Computed values

formula & symmetry & theory & mean Al–neighbor distance (6 nearest neighbors) [angstrom] & mean In–neighbor distance (6 nearest neighbors) [angstrom] \\
\hline
Sc$_2$Ga$_4$AlInO$_{12}$ & C2 & DFT (r2SCAN) & 1.966 & 2.160 \\